Calculated properties

Task: estimate the transition-state theory on r2SCAN+rVV10 (no better than guessing on published processes) result for the initial uptake of MoO2Cl2 after the inhibitor butanethiol (100 Pa; a layer with a one-molecule gap in each cell wherever it stays) on TiN(111), with a full layer of NH in the places of the next N versus amorphous HfO2 with 6.7 OH per nm² (under 10 Pa of precursor) (remark: this method missed its lab check on sticking probabilities; first steps on ideal surfaces, not a film's selectivity; one patch of a glass that a learned potential made; the limits are for a further step that takes 1 s or no time; this approach missed its lab check on selectivity).
Answer: lower limit of log10 of the uptake rate on NH-covered TiN over that on HfO2 (250 °C) -4.4 and upper limit of log10 of the uptake rate on NH-covered TiN over that on HfO2 (250 °C) -0.3